Computed values

PET-MAD-S 1.6 (machine-learned potential) gives rubidium replacing potassium in Cl2 Fr1 K1 (space group #166) (1-in-7 replacement) a substitutional energy of 0.0 eV.
PET-OMAD-S (machine-learned potential) predicts that niobium replacing tantalum (site 2 of 2) in Ba1 K2 O9 Ta3 (space group #164) (1-in-6 replacement) has a substitutional energy of 0.5 eV.
r²SCAN gives Ir substituting for Co (site 1 of 2) in LaYCo2 (space group C2) (1 in 14) a substitutional energy of -1.8 eV.
PBEsol gives zinc replacing aluminum in Al2 Au1 Ca1 (space group #63) (1-in-16 replacement) a substitutional energy of 0.3 eV.
vdW-DF predicts that germanium replacing indium in F6 In1 Pt1 (space group #12) (1-in-4 replacement) (remark: doubtful: it includes the strain energy of another functional's geometry) has a substitutional energy of 1.1 eV.
PBEsol predicts that boron replacing carbon (6-fold site) in Al8 C3 N4 (space group #166) (1-in-9 replacement) has a substitutional energy of -0.4 eV.
BLYP gives magnesium replacing aluminum (next to 2 P and 2 Sb) in Al2 Ga6 P7 Sb1 (space group #1) (1-in-4 replacement) (remark: doubtful: it includes the strain energy of another functional's geometry) a substitutional energy of 0.6 eV.
r2SCAN-L gives phosphorus replacing oxygen (2-fold site) in Ba1 Cl2 O8 (space group #70) (1-in-32 replacement) (remark: doubtful: it includes the strain energy of another functional's geometry) a substitutional energy of 4.3 eV.